Calculations on the gas-phase ligand exchange Al(CH3CH(CH3)O)(CH3)2 + SiH3N(CH3)2 → Al(CH3CH(CH3)O)(N(CH3)2)(CH3) + SiH3CH3 with PBE0-D3(BJ)//ωB97X-D3(BJ) (remark: not checked against measurements) yield an activation enthalpy at 298 K (from separated reactants, singlet path) of 1.9 kJ/mol.
Calculations on the vapor-phase oxidative addition (OA) step PtCl2(CO)2 + CH3OH → PtH(CH3O)Cl2(CO)2 with PW6B95-D3(BJ)//ωB97X-D3(BJ) (remark: the same calculation in ωB97M-V missed its lab check on activation energies) yield an activation enthalpy at 298 K (from separated reactants, singlet path) of 266.3 kJ/mol.
Calculations on the gas-phase ligand exchange MoO2Br2 + SiCl4 → MoO2BrCl + SiBrCl3 with PBE0-D3(BJ)//ωB97X-D3(BJ) (remark: not checked against measurements) yield an activation enthalpy at 298 K (from separated reactants, singlet path) of 118.9 kJ/mol.
Calculations on the gas-phase reaction SiH3N(CH3)2 → SiHN(CH3)2 + H2 with optB88-vdW//PBE0-D3(BJ) (remark: the same calculation in ωB97M-V missed its lab check on main-group barriers) yield an activation enthalpy at 298 K (one step) of 231.1 kJ/mol.
With PW6B95-D3(BJ)//ωB97X-D3(BJ), we obtain for the ligand redistribution SiCl4(g) + SiH(CH3)3(g) → SiHCl3(g) + SiCl(CH3)3(g) (remark: not checked against measurements) an activation enthalpy at 298 K (from separated reactants, singlet path) of 156.0 kJ/mol.
With ωB97M-V//PBE0-D3(BJ), we obtain for the gas-phase reaction Hf(iBu)(NMe2)3 → HfH(NMe2)3 + Me2C=CH2 (remark: not checked against measurements) an activation enthalpy at 298 K (one step) of 121.2 kJ/mol, a Gibbs energy of activation at 298 K and 1 bar (one step) of 126 kJ/mol, a Gibbs energy of activation at 500 K and 1 bar (one step) of 128 kJ/mol and a Gibbs energy of activation at 700 K and 1 bar (one step) of 129 kJ/mol.
Calculations on the gas-phase protolysis Ni(tmeda)Cl2 + HCOOH → Ni(tmeda)(HCOO)Cl + HCl (tmeda: tetramethylethylenediamine) with r²SCAN-D4//ωB97X-D3(BJ) (remark: the same calculation in ωB97M-V missed its lab check on activation energies; the saddle lies below the separated products) yield an activation enthalpy at 298 K (from separated reactants, triplet path) of -0.8 kJ/mol.
With CCSD(T)//PBE0-D3(BJ), we obtain for the gas-phase reaction SiH3OCH3 → SiHOCH3 + H2 (remark: the same calculation in ωB97M-V missed its lab check on main-group barriers) an activation enthalpy at 298 K (one step) of 267.1 kJ/mol.